compound	space group	case	theory	remark	surface formation energy [J/m²]
tetragonal UBi2(100) surface	P4/nmm	thickness t = 11.0 Å	PET-OMat-S (machine-learned potential)	not the ground state	0.73
monoclinic Y3Co2Sn3(010) surface	C2/m	thickness t = 8.6 Å	MACE-MPA-0 (machine-learned potential)	-	1.34
BaMgS2	Pmmn	(001) surface, 9.4 Å film	WC	doubtful: it includes the strain energy of another functional's geometry	0.41
tetragonal Rh4CuAl5(101) surface	P4/mmm	thickness t = 11.6 Å	r²SCAN+SOC	doubtful: it includes the strain energy of another functional's geometry	2.64
tetragonal TiNbPdZn(110) surface	P4mm	thickness t = 4.0 Å	r²SCAN+D3(BJ)	-	2.20
tetragonal Zr2Co2Cu(100) surface	P4/mbm	thickness t = 13.2 Å	DFT-HSE06	doubtful: it includes the strain energy of another functional's geometry	2.00
Ag2Cu2TeO6	C2/m	(010) surface, 8.8 Å film	DFT-r2SCAN	not the ground state	0.98
tetragonal RuRhNi2(100) surface	I-4m2	thickness t = 3.6 Å	DFT-r2SCAN	-	2.71
trigonal KBiS2(10-10) surface	P-3m1	thickness t = 14.0 Å	DFT-PBEsol	-	0.33
WPt5Cu4	P4/mmm	(110) surface, 3.9 Å film	PET-OMat-S (machine-learned potential)	-	1.94
orthorhombic Ta2NbAsP2(010) surface	Amm2	thickness t = 19.9 Å	DFT-HSE06	doubtful: it includes the strain energy of another functional's geometry	2.82
rhombohedral SrTiO3(10-11) surface	R-3	thickness t = 17.8 Å	MS0	doubtful: it includes the strain energy of another functional's geometry	0.75